At the DFT-HSE06 level, a pair made of a single vacancy and a substitutional P atom (V_Ge–P_Ge) in diamond-cubic Ge (net spin 1 μB at charge 0 and 0 μB at charge -1) (remark: the spin is unsure; depends on the cell's size) shows a configuration-coordinate difference ΔQ between the q = 0 and q = -1 equilibrium geometries of 2.85 amu^½ Å and a maximum displacement of any atom between the q = 0 and q = -1 geometries of 0.23 angstrom. According to DFT (LDA), polar orthorhombic (Pca21) HfO2 with Sr on 6.25% of the cation sites and compensating vacancies on 3.12% of the O sites (clamped to the polar phase's (111) plane at -2% biaxial strain, in its own lowest orientation, one quasi-random Hf30Sr2O62 cell) (remark: not checked against measurements) has a shortest pseudocubic lattice parameter of 4.955 angstrom, a bpc (apc ≤ bpc ≤ cpc) of 5.027 angstrom and a long-axis lattice parameter of the pseudocubic cell of 5.169 angstrom. At the PBE0-D3(BJ)/SMD//B3LYP-D4 level, the aqueous cleavage of the Si-O bond of Si(CH2CH2CF3)(OH)2-OSiH3 (a cluster model of a low-k film or a silane's monolayer) by H3PO4 (3 further explicit waters, etchant at 1 mol/L, associative path) (remark: this method missed its lab check) shows a G(reactant complex) − G(separated reactants) at 25 °C of 9.5 kJ/mol, a ΔG_TS1 vs. isolated reactants (Si–O bond making plus 2 H transfers, T = 25 °C) of 77.7 kJ/mol, a relative Gibbs energy of the intermediate adduct (25 °C, separated reactants taken as zero) of 69.2 kJ/mol and a relative Gibbs energy of the post-reaction complex (25 °C, separated reactants as zero) of 17.0 kJ/mol. At the DFT-PBEsol level, a Ruddlesden-Popper Sr5Ti4O13 supercell (2 f.u.) in which Ca replaces 4 of the Sr atoms (lowest arrangement found, stress-free, space group C2221, the ideal Ruddlesden-Popper cell's axes a ≤ b) (remark: not checked against measurements) shows a cell length a of 3.887 angstrom, a unit cell parameter b of 3.887 angstrom, a cell parameter along the c axis of 34.725 angstrom, a Vf.u. of 262.26 Å^3, an average inter-octahedral bond angle at the shared anions of 170.5 deg and a largest deviation of α, β or γ from 90° of 0.2 deg.